Simulation summary

demicheleite-(I) (BiSI), ε = -4.5% along [100], all other strain components zero by rev-vdW-DF2 -> mean electron effective mass 0.32 electron masses
GaAlPAs [R3m] by SCAN -> calculated smallest direct gap 1.565 eV
ordered In₀.₂₅Ga₀.₃₇₅Al₀.₃₇₅N [Pm] by LDA (remark: doubtful: it includes the strain energy of another functional's geometry) -> formation energy -0.87 eV per atom
Ba₂NI [R3̄m] by GGA-PBEsol -> hole mass (harmonic mean over directions) 1.460 m_e